Computed values

When NiPt3Si8 [Pm-3m] (+1.2% biaxial strain in the (110) plane) is calculated with DFT (PBEsol) (remark: doubtful: two programs disagree under PBEsol), the n at 193 nm is 1.940.

We ran r2SCAN meta-GGA on PtBaK<sub>2</sub>O<sub>4</sub> [I-4m2] (+2% biaxial strain in the (001) plane) and found that its n at 193 nm is 2.424 and its 193 nm extinction coefficient is 0.721.

We ran r2SCAN meta-GGA on GaPtMg [P-6m2] (remark: doubtful: two programs disagree under PBEsol) and found that its n at 193 nm is 1.208.

When LaBiS [P4/nmm] is calculated with DFT (PBEsol), the n at 193 nm is 1.490 and the 193 nm extinction coefficient is 2.328.

When Sr3GeO [Pnma] (at 2 GPa) is calculated with r2SCAN meta-GGA, the n at 193 nm is 1.203 and the 193 nm extinction coefficient is 1.268.

We ran r2SCAN meta-GGA on SnAuPd<sub>2</sub> [Pmmm] (remark: doubtful: two programs disagree under PBEsol) and found that its n at 193 nm is 1.493.

We ran DFT (PBEsol) on Sr2HfPtO6 [Fm-3m] (at 10 GPa) (remark: doubtful: two programs disagree under PBEsol) and found that its n at 193 nm is 2.905 and its 193 nm extinction coefficient is 1.174.

We ran DFT (PBEsol) on Na2TeF6 [P-31m] (P-31m order with 33% unlike pairs) (remark: doubtful: two programs disagree under PBEsol) and found that its n at 193 nm is 1.391.